First-principles data

crystal, space group, system, theory, remark, result
SrRuRhSi2, I-4m2, -, DFT-r2SCAN, -, formation enthalpy -0.88 eV/atom
AgAuSn, F-43m, -, DFT-r2SCAN, -, density of electronic states g(E) within roughly 0.2 eV on either side of the Fermi level 0.361 states/eV per atom; average electron speed at the Fermi level 11.45 10⁵ m/s
Na10CuAgAs4, P2/m, -, MN12-L, -, theoretical E_gap 0.73 eV
Rb4K2Fe2O5, Cm, "Ba substituting for K, 1 in 4", DFT-PBEsol, doubtful, total magnetic moment per cell 0.101 Bohr magnetons; highest spin moment of any atom 2.900 Bohr magnetons
Cd3Zn2Te5, Cm, -, PET-OMAD-S (machine-learned potential), without LO-TO splitting, ω_max(Γ) 181 1/cm
CrAu8Ag2, P-1, -, DFT-PBEsol, not the ground state, formation enthalpy 0.01 eV/atom
(001) Pt2Ni5 surface, C2/m, slab thickness = 11.3 Å, DFT-PBEsol, -, magnetic moment 0.60 Bohr magnetons per atom
Zr2BiAs, P6_3/mmc, "Sb_Bi, 1 of 8 replaced", rev-vdW-DF2, doubtful: it includes the strain energy of another functional's geometry, substitutional energy -0.65 eV
(110) CoNiZnGe surface, F-43m, slab thickness = 4.0 Å, HSE12s, -, electron work function 4.60 eV
SrMg6La5, -, "(001) film, film thickness ~8 Å, {110}-oriented with respect to the parent cubic axes", PBEsol+SOC, -, electron work function 3.38 eV
(100) HfPt2Si2 surface, I4/mmm, slab thickness = 3.9 Å, DFT-PBEsol, -, density of electronic states g(E) within roughly 0.2 eV on either side of the Fermi level 0.477 states/eV per atom
BaZnGa, Pnma, -, DFT-r2SCAN, -, a 8.190 Å; unit-cell edge length b 4.964 Å; cell length c 7.565 Å
CoPd3, R-3m, "(11-20) surface, 5.4 Å film", DFT-PBEsol, -, surface formation energy 2.03 J/m2
Pt2Co3Cu3, C222, -, DFT-PBEsol, -, density of electronic states g(E) within roughly 0.4 eV on either side of the Fermi level 1.109 states/eV per atom; degree of spin polarisation around E_F -64.57 %; Voigt–Reuss–Hill shear modulus 79.23 GPa; Young's modulus (Voigt–Reuss–Hill average) 211.5 GPa; ω_max(Γ) of the simulation cell 273.0 1/cm; highest spin moment of any atom 1.787 Bohr magnetons
LuSi2TaO8, I-4m2, "neutral V_Si (site 2 of 2), relative to the pure elements, supercell of 36 atoms", DFT-PBEsol, -, energy of formation 11.35 eV
TaIrCu3Ni, R3m, -, SevenNet-l3i5 (machine-learned potential), -, volume 12.7 Å³/atom
HfZrS2Se2, P3m1, "Br_S (site 3 of 4), 1 of 12 replaced", DFT-r2SCAN, "doubtful: the moment doesn't fit the electron count, so bands are partly filled on this k-mesh", total magnetic moment per cell 0.616 Bohr magnetons; highest spin moment of any atom 0.108 Bohr magnetons
(100) Sr3AsBi surface, Pmmn, slab thickness = 9.6 Å, DFT-HSE06, -, valence band maximum below the vacuum level 4.19 eV
(010) MgCdSeTe surface, Cc, slab thickness = 13.2 Å, DFT-PBEsol, -, surface formation energy 0.34 J/m2
BaCrP2O7, P-1, -, AM05, -, theoretical largest gap near E_F 1.006 eV; theoretical E_gap (HOMO-LUMO) 1.006 eV
CuAlTiS4, Imma, "neutral Ti_Al, 28-atom supercell", PBEsol+DMFT, -, maximum long-time d-shell magnetic moment in the paramagnetic phase 0.186 Bohr magnetons; largest instantaneous d-shell moment m_inst 1.462 Bohr magnetons
(110) Ba4Mg5La surface, P4/mmm, slab thickness = 11.8 Å, SOGGA, doubtful, density of electronic states g(E) within roughly 0.2 eV on either side of the Fermi level 1.230 states/eV per atom
Fe15Pd, Pm-3m, "neutral Fe vacancy (site 1 of 4), 32-atom cell", LDA (VWN), -, density of electronic states g(E) within roughly 0.4 eV on either side of the Fermi level 1.086 states/eV per atom; degree of spin polarisation around E_F -0.88 %; total magnetic moment per cell 71.1 Bohr magnetons; highest spin moment of any atom 2.582 Bohr magnetons
ScRhZn4, F-43m, -, DFT-r2SCAN, -, a 7.007 Å
(001) SrPdP surface, P2_13, slab thickness = 12.7 Å, DFT-HSE06, -, theoretical E_gap 0.00 eV
GeAs2Te4, R-3m, "Mn_Ge, 1 of 4 replaced", DFT (LDA), -, total magnetic moment per cell 5 Bohr magnetons; highest spin moment of any atom 3.862 Bohr magnetons
Ru2CoCu, P-6m2, -, DFT (LDA), doubtful, magnetic moment 0.20 Bohr magnetons per atom
rock-salt BaO, Fm-3m, "Rb substituting for Ba, 1 in 27", PET-OMat-S (machine-learned potential), -, substitutional energy 2.57 eV
VWPd4, P4/mmm, "(101) surface, 10.6 Å film", DFT (LDA), doubtful: it includes the strain energy of another functional's geometry, surface formation energy 2.79 J/m2
W2Mo3S9Se, -, "N_S (site 8 of 9) in a sheet, N doping level: 5.56%", r²SCAN+D3(BJ)-ATM, doubtful, electron work function 5.57 eV
IrNi3CuAl5, P4mm, "neutral Al_Ni (next to 8 Al), 40-atom supercell", DFT-r2SCAN, -, density of electronic states g(E) within roughly 0.4 eV on either side of the Fermi level 0.271 states/eV per atom
Ag2InSnTe4, I-42m, "Na substituting for Ag, 1 in 8", DFT-r2SCAN, -, density of electronic states g(E) within roughly 0.4 eV on either side of the Fermi level 0.267 states/eV per atom